## SiH3Cl(ads) → SiH3(ads) + Cl(ads) on Si-terminated Mo5Si3(110)
RPBE//rev-vdW-DF2 results
remark: not checked against measurements
reaction energy with each species adsorbed separately: -0.72 eV

## amorphous InGaZnO4, 12 O atoms (those within 4 Å of the defect) at an O vacancy holding one H (charge +1; as H on metal; the missing O was bonded to 1 In and 3 Zn; nearest metals Zn at 1.8 Å, Zn at 2.0 Å, In at 2.2 Å, Zn at 2.6 Å and Ga at 3.3 Å)
r2SCAN results
remark: not checked against measurements; a learned potential made the glass; without the cell's charged background, about 0.2 eV higher per unit of positive charge
initial-state contribution to the mean oxygen 1s binding-energy shift from the same atoms in the absence of the defect: 0.21 eV

## gas-phase dissociative ionization e⁻ + CrO2H(OiPr) → Cr(O)H(OiPr) + O⁺ + 2 e⁻
B2GP-PLYP-D3(BJ)//ωB97X-D3(BJ) results
remark: not checked against measurements; the double hybrid and the other functionals disagree; spin-contaminated
thermodynamic threshold (T = 0 K): 19.79 eV

## 3C-SiC, nearest-neighbor O_{C}–H_{i} pair, lowest formation energy configuration for each q
DD-r2SCAN results
remark: the pair may not be bound; not checked against measurements
relaxation volume in charge state +3 with the Fermi level at the valence band maximum: 1.0 Å3
V_rel (q = +3, E_F = CBM): 0.1 Å3
minimum dE_f/dε over defect orientations for biaxial tensile strain in the (001) plane, q = +3, E_F at the VBM: -44 meV/%
upper bound over defect orientations of the formation energy change per unit tensile biaxial strain in the (001) plane, charge +3, Fermi level at VBM: -9 meV/%
minimum ∂E_form/∂ε over orientations, uniaxial tension along [110] with lateral relaxation, charge state +3, Fermi level at E_v: -47 meV/%
formation energy change per unit tensile strain under [110] uniaxial stress, highest value over orientations, q = +3, E_F at the valence band maximum: 16 meV/%

## amorphous In-Ga-Zn-O (In:Ga:Zn = 3:1:1), O atom (bonded to 2 In, 1 Ga and 1 Zn; 2.94 Å from the defect) at an O vacancy holding one H (charge +1; as H on metal; the missing O was bonded to 2 In and 2 Zn; nearest metals Zn at 1.8 Å, In at 2.2 Å, Zn at 2.6 Å, In at 3.1 Å and Ga at 3.1 Å)
LAK on r2SCAN geometries results
remark: such values missed their lab check; a learned potential made the glass
¹⁷O quadrupolar coupling constant C_Q: 1.60 MHz

## zinc-blende GaAs [F-43m], vacancy of As, net spin 1 μB at charge 0 and 0 μB at charge -1
HISS + one-dimensional multiphonon theory with HSE06 coupling results
remark: one charge is never the lowest (negative U); one vibration describes it poorly; such values missed their lab check badly, and real capture can be far faster
direct multiphonon electron capture cross-section at 300 K, charge state 0: 4.9e-14 cm²

## amorphous gallium-zinc oxide (1:2 Ga:Zn), O atom (of a hydroxyl; neighbours Ga at 1.89 Å (which has 4 O), Ga at 2.05 Å (5 O); H at 1.008 Å; 1.01 Å from the defect) at interstitial H (charge -1; as a hydroxyl; nearest metals Ga at 2.3 Å, Ga at 2.5 Å, Ga at 2.6 Å, Zn at 3.1 Å and Zn at 3.1 Å)
r2SCAN results
remark: not checked against measurements; a learned potential made the glass; metals trap two of the electrons, and in HSE06 such forms are almost never as stable as charge +1; without the cell's charged background, about 0.2 eV higher per unit of positive charge; with the core hole its sign may differ
O 1s BE shift (initial state only) vs. mean O BE of the defect-free film: 0.81 eV
change in the atom's initial-state O 1s binding energy on introducing the defect: 0.39 eV

## free-standing 2H-WS2 monolayer with Ga at the S site
rev-vdW-DF2 results
remark: not checked against measurements
neutral formation energy referenced to solid Ga and α-S: 3.42 eV

## vacancy of oxygen at the 180-degree domain wall on (100) in polar orthorhombic (Pca21) ZrO2, tetragonal order parameter of equal sign on both sides, polar layers in registry, charge q = +2, defect at (0.25, 0.75, 0.25) referred to the nonpolar parent cell, O site (CN 3), 51 Å² of wall per defect, wall moves by O shifting within its tetrahedral cation cage
HSE06 on r2SCAN+rVV10 geometries results
remark: not checked against measurements; depends on the cell's width
total barrier to moving the same area of domain wall with no defect present: 0.210 eV

## pristine Ru(0001) slab, band of the antisymmetric Ru-N stretch of NH2 bonded to two Ru (one mode per cell) at the reacting site after the step NH3 → NH2* + H* (NH3 dissociates at a bond to H), cell area 1.0 nm²
rev-vdW-DF2 results
remark: not checked against measurements; the product may have lower forms
surface-normal component of the infrared intensity per cell: 0.0 km/mol

## gas-phase reaction S(NEtMe)2 → SH(NEtMe) + MeN=CHMe
transition-state theory on ωB97M(2)//PBE0-D3(BJ) results
remark: not checked against measurements
log10 of the high-pressure-limit rate constant in s⁻¹ at 200 °C: -28.9
log10 of the high-pressure-limit rate constant in s⁻¹ at 300 °C: -21.4
log10 of the high-pressure-limit rate constant in s⁻¹ at 400 °C: -16.2

## phosphorus at the coincidence-lattice interface of ruthenium (0001) with the titanium-terminated (111) face of TiN, interfacial solute density of one atom per 1.01 nm², 16:13 surface cells in coincidence at 13.9°, TiN side strained by 0.3% and 0.3%
r2SCAN results
remark: not checked against measurements; an idealized interface, with no sites tried inside the TiN; the conductor would break within itself first
free-surface segregation energy of a substitutional solute in bulk ruthenium, segregated to the TiN fracture surface (negative if bound): -2.56 eV

## reaction CoCp(CO)2* → CoCp(CO)* + CO* on Al/Co-terminated CoAl(110)
rev-vdW-DF2 results
remark: this method missed its lab check; the program warned about an electronic state; it probably has a faster way to split
intrinsic activation energy of the surface step, from the adsorbed reactant: 0.03 eV
energy of the activated complex relative to the reactant in the gas phase: -2.86 eV

## monoclinic HfO2, Zr_{Hf}, under the most favourable growth conditions for the dopant, Δμ_Zr = -0.41 eV and Δμ_Hf = -0.57 eV relative to the elemental phases
r2SCAN with HSE06 band edges results
remark: not checked against measurements
defect formation energy at the valence band maximum (q = 0): 0.01 eV
defect formation energy at the valence band maximum (q = -1): 5.39 eV
defect formation energy at the valence band maximum (q = -2): 11.02 eV
formation energy (E_F = E_g/2): 0.01 eV

## O⁻ + Re(NH2)⁺ ion-pair channel of gas-phase ReO(NH2) under electron impact
B2GP-PLYP-D3(BJ)//ωB97X-D3(BJ) results
remark: not checked against measurements
thermodynamic threshold (T = 0 K): 12.79 eV

## amorphous SiO2, one CO2 molecule
transition-state theory on PBE0-D3(BJ) on r2SCAN+rVV10 geometries results
remark: not checked against measurements; a learned potential made the glass; may hold only below about 10^4 Pa; uncertain by an order of magnitude or more; a real film may be far more permeable
lg P at 25 °C (permeability P in mol/(m·s·Pa), dilute permeant, median over 5 cells): -29.4

## C [Fd-3m], Ni_{C}, net charge +1, 1 unpaired e⁻, 1E20 defects/cc, free-carrier scattering omitted
r2SCAN + T-matrix and Boltzmann transport results
remark: this method missed its lab check on dopants that give free carriers; leaves out scattering by the defect's spin or reorientation; rough, as its spin state depends on the k-points; rough, as a distortion around the defect is nearly unstable
mean defect scattering rate of 4 THz phonons: 64 ns⁻¹
mean defect scattering rate of 6 THz phonons: 34 ns⁻¹
mean defect scattering rate of 8 THz phonons: 270 ns⁻¹
mean defect scattering rate of 12 THz phonons: 190 ns⁻¹
mean defect scattering rate of 16 THz phonons: 160 ns⁻¹
mean defect scattering rate of 24 THz phonons: 120 ns⁻¹

## tetragonal (P42/nmc) HfO2 with Nb on 6.25% of the cation sites and N on 3.12% of the anion sites, stress-free, one quasi-random Hf30Nb2O62N2 cell
r2SCAN+rVV10 results
remark: not checked against measurements
smallest pseudocubic lattice constant: 5.049 Å
intermediate pseudocubic lattice constant: 5.053 Å
longest pseudocubic axis: 5.189 Å

## surface reaction Mo(N(CH3)2)2(ads) → Mo(N(CH3)2)(ads) + N(CH3)2(ads) on Mo(110)
rev-vdW-DF2 results
remark: this method puts whole depositions too far uphill
reaction energy with each species adsorbed separately: 0.57 eV

## bare aluminum (110) facet, removal of one surface atom as Al(g), 0.90 nm² surface cell
r2SCAN+rVV10 results
remark: not checked against measurements; an upper bound
removal energy of the most easily removed site found, with surface species providing any ligands: 3.92 eV

## gaseous AsO2H, name: hydridodioxoarsenic
ωB97M-V//ωB97X-D3(BJ) results
O 2p character of the orbital vacated on vertical ionization: 92 %
H 1s character of the orbital vacated on vertical ionization: 5 %
RMS radius of the orbital vacated by vertical ionization: 1.2 Å

## gas-phase abstraction TaH3Cp2 + H → TaH2Cp2 + H2
transition-state theory with Eckart tunneling on ωB97M-V//ωB97X-D3(BJ) results
remark: not checked against measurements; strong spin-orbit coupling is left out
log10 of the reaction efficiency k/k_coll at 100 °C in the high-pressure limit: -1.8
log10 of the reaction efficiency k/k_coll at 200 °C in the high-pressure limit: -1.7
log10 of the reaction efficiency k/k_coll at 300 °C in the high-pressure limit: -1.7
log10 of the reaction efficiency k/k_coll at 400 °C in the high-pressure limit: -1.7

## zincblende AlN with 33.3% Y cation substitution, fully relaxed, single Al32Y16N48 SQS
r2SCAN+rVV10 results
remark: not checked against measurements
a: 4.649 Å

## MgO [Fm-3m], N on O's site, charge +2, spin 1/2, about C2v symmetry, nucleus: O with 6 Mg at 2.10 to 2.16 Å, 2.72 Å from the atom with the most spin, mean of 4 alike
PBEsol on HSE06 geometries results
remark: this charge is never the stable one; the sign means little, as η is near 1
¹⁷O nuclear quadrupole coupling e²Qq/h: 0.86 MHz